Calculated properties

[PBEsol] Li2Cl3 (space group R-3c): calculated density = 2.160 g/cc, nearest-neighbor distance averaged over all atoms = 2.423 Å, unit-cell edge length a = 6.424 Å, cell parameter along the c axis = 15.52 Å, average nearest-neighbor distance at the 4-coordinate Cl site = 2.496 Å